First-principles data

- Nb<sub>2</sub>TiSi<sub>2</sub>C<sub>5</sub> [No. 156], using the ZrNb<sub>2</sub>Si<sub>2</sub>C<sub>5</sub> cell parameters: PBEsol theoretical band gap 0.00 eV
- CaPt2GaPb [P4/nmm], -0.8% biaxial strain in the (001) plane: r2SCAN theoretical band gap 0.00 eV
- Ag<sub>3</sub>GeF<sub>7</sub> [No. 160], under uniaxial strain of +3% in the [11-20] direction, other dimensions fixed: evGW@r2SCAN theoretical band gap 4.37 eV
- C<sub>20</sub>H<sub>10</sub>Cl<sub>8</sub>O<sub>4</sub> [No. 2]: HSE06+D3(BJ) theoretical band gap 3.13 eV
- SnAsS<sub>3</sub> [No. 148], using the SnPS<sub>3</sub> cell parameters: HSE06 theoretical band gap 1.42 eV
- RhCu4Ag4 [I4/mmm]: r2SCAN+rVV10 theoretical band gap 0.00 eV
- Ga<sub>5</sub>NPAs<sub>3</sub> [No. 8], pressure: 8 GPa: HSE06 theoretical band gap 0.98 eV
- C<sub>28</sub>H<sub>24</sub>N<sub>2</sub>O<sub>4</sub>S<sub>4</sub> [No. 2], pressure: 0.5 GPa: optB88-vdW theoretical band gap 1.06 eV
- AlB<sub>2</sub>N<sub>2</sub>Sb [No. 156]: rSCAN theoretical band gap 0.00 eV
- GaAuBrI<sub>3</sub> [No. 1]: r2SCAN+D3(BJ) (remark: doubtful: this method may have relaxed the cell to another structure than the given one) theoretical band gap 2.36 eV
- Al<sub>5</sub>CuPtAg [No. 99], uniaxial [001] strain of +1.5%: HSE06 theoretical band gap 0.00 eV
- SrBa<sub>2</sub>O<sub>3</sub> [No. 12], C2/m ordering: HSE06 theoretical band gap 3.69 eV
- Sn<sub>2</sub>HfSiO<sub>8</sub> [No. 25]: r2SCAN-L theoretical band gap 2.32 eV
- Au<sub>2</sub>Pd<sub>6</sub>Cr [No. 12]: HSE12s (remark: not the ground state) theoretical band gap 0.00 eV
- potassium hexafluorophosphate [No. 148]: HSE06 theoretical band gap 9.74 eV
- TaHfSe<sub>3</sub>Te [No. 156]: HSE06 theoretical band gap 0.00 eV